NaInSbH (P6_3mc) by HSE06 hybrid DFT => heat of formation -0.24 eV/atom
ZrMoSiC3 (P3m1) by PET-OMat-S (machine-learned potential) => heat of formation 0.13 eV/atom
Sm3VBi5 (P6_3/mcm) by DFT (PBE) => heat of formation -0.53 eV/atom
BaGe2P2 (R-3m) by rev-vdW-DF2 => heat of formation -0.44 eV/atom
NaInSe2 (I-42d) by PET-MAD-S 1.6+D3(BJ) (machine-learned potential) => heat of formation -1.00 eV/atom
Rh2ZnNiBi8 (I4/mmm) by HSE06 hybrid DFT => heat of formation -0.13 eV/atom
ZrNi7 (P-6m2) by r2SCAN meta-GGA => heat of formation -0.09 eV/atom
PtNi3Al4 (Im-3m) by DFT-LDA => heat of formation -0.73 eV/atom